Calculated properties

When NbMo3S3Se2Te3 (Pm) is calculated with PBE+D3(BJ) (remark: doubtful), the electronic DOS in a window of about ±0.4 eV centered on the Fermi energy is 0.298 states/eV per atom.
We ran r²SCAN+D3(BJ) on Ga2AlN2P (P3m1) and found that its electronic DOS in a window of about ±0.4 eV centered on the Fermi energy is 0.050 states/eV per atom.
When orthorhombic copper(II) selenide (+1.5% axial strain in the [001] direction) is calculated with r2SCAN, the electronic DOS in a window of about ±0.4 eV centered on the Fermi energy is 0.337 states/eV per atom, the strain energy is 1.459 meV/atom and the stress along the uniaxial loading direction (positive for tension) is 1.644 GPa.
We ran r2SCAN on Y5Pb3 (P63/mcm) (+1% biaxial strain parallel to (10-10)) and found that its electronic DOS in a window of about ±0.4 eV centered on the Fermi energy is 0.577 states/eV per atom, its strain energy is 2.231 meV/atom and its average of the two in-plane principal stresses (tension taken as positive) is 1.235 GPa.
We ran PBE on V2TaNbO8 (C222) (-4.5% biaxial strain in the (001) plane) and found that its electronic DOS in a window of about ±0.4 eV centered on the Fermi energy is 0.490 states/eV per atom, its spin polarization P close to the Fermi level is 88.28 %, its highest spin moment of any atom is 1.705 μB, its strain energy is 29.79 meV/atom and its average of the two in-plane principal stresses (tension taken as positive) is -8.165 GPa.
We ran LDA on TiSe (titanium monoselenide) (Pnma) and found that its electronic DOS in a window of about ±0.4 eV centered on the Fermi energy is 0.628 states/eV per atom.
When Cr3PO7 (R3m) is calculated with PBEsol, the electronic DOS in a window of about ±0.4 eV centered on the Fermi energy is 0.294 states/eV per atom, the spin polarization P close to the Fermi level is 99.77 % and the highest spin moment of any atom is 2.884 μB.
When TaSi5C6 (P3m1) (+3% biaxial strain in (0001), no Poisson relaxation) is calculated with RPBE, the electronic DOS in a window of about ±0.4 eV centered on the Fermi energy is 0.166 states/eV per atom.
We ran WC on FePtNi6 (Cmcm) and found that its electronic DOS in a window of about ±0.4 eV centered on the Fermi energy is 1.179 states/eV per atom, its spin polarization P close to the Fermi level is -50.48 % and its highest spin moment of any atom is 2.862 μB.
When V4S7Se (R3m) (with the lattice vectors of Hf4S7Se) is calculated with r2SCAN, the electronic DOS in a window of about ±0.4 eV centered on the Fermi energy is 0.515 states/eV per atom, the spin polarization P close to the Fermi level is 86.98 % and the highest spin moment of any atom is 1.391 μB.
When Ta2WCo9 (R3m) is calculated with r²SCAN+rVV10, the electronic DOS in a window of about ±0.4 eV centered on the Fermi energy is 0.821 states/eV per atom.
We ran r2SCAN on WReO6 (I4/mmm) (remark: doubtful: the k-mesh, or the interpolation on it, may be too coarse) and found that its electronic DOS in a window of about ±0.4 eV centered on the Fermi energy is 0.150 states/eV per atom.